Calculated properties

With DFT-LDA, we obtain for ordered PbZnSe1.5Te0.5 in #160 a calculated smallest direct gap of 0.958 eV.
Calculations on GaCuBr4 in #82 with hybrid DFT (HSE06) yield a calculated smallest direct gap of 3.408 eV and a hole mass (harmonic mean over directions) of 1.633 m_e.
Calculations on Rb2ZnGeSe4 in I-42m with DFT-LDA yield a calculated smallest direct gap of 1.860 eV.
With HLE17, we obtain for magnesium selenide in #59 a calculated smallest direct gap of 3.645 eV. Experiment gives MgSe (zincblende, F-43m) a band gap of 4.0 eV.
Calculations on GaCu2AsSe4 in #121 with hybrid DFT (HSE06) yield a calculated smallest direct gap of 1.125 eV.
Calculations on TaLuN2O in #26 with DD-RSH-CAM yield a calculated smallest direct gap of 3.333 eV.
With DFT (PBEsol), we obtain for Tl2ZnSe4 in #82 a calculated smallest direct gap of 0.153 eV.
With hybrid DFT (HSE06), we obtain for ordered Ba0.5Sr0.5LaSe3 in #8 a calculated smallest direct gap of 3.168 eV.
Calculations on BiVO5 in #15 with AM05+U yield a calculated smallest direct gap of 1.040 eV.
Calculations on ordered Ge0.5Si2.5N4 in #216 (+1.6% [111] uniaxial strain, lateral dimensions fixed) with PBEsol+D3 yield a calculated smallest direct gap of 3.260 eV.
Calculations on NiK4Sb2S8 in #2 with DFT (r2SCAN) yield a calculated smallest direct gap of 1.270 eV.
With M05-2X, we obtain for ordered Mg0.125Zn0.875S0.125Se0.875 in #156 a calculated smallest direct gap of 5.071 eV.